DFT results

At the SCAN level, HfZrMoRh (space group #99) shows a density of states within about 0.2 eV of the Fermi level of 0.805 states/eV per atom and a mean Fermi velocity of 3.412 10⁵ m/s.
According to DFT-r2SCAN, NiAu2Zn3 (space group #123) has a density of states within about 0.2 eV of the Fermi level of 0.326 states/eV per atom.
According to DFT-HSE06, InGaBi2 (space group I-42d) has a density of states within about 0.2 eV of the Fermi level of 0.024 states/eV per atom.
At the WC level, Y3InN (space group #221) (+2.25% biaxial strain in the (001) plane, other dimensions held) shows a density of states within about 0.2 eV of the Fermi level of 0.424 states/eV per atom.